DFT results

Crystal  Case  Functional  Remark  Solute segregation energy to the energetically preferred site from a substitutional site in bulk NiAl (negative if bound) [eV]
Cu substituting for Ni at the Σ7 (321)[-111] symmetric tilt grain boundary in CsCl-type NiAl  one solute atom per 0.92 nm²  RPBE  not checked against measurements  -0.28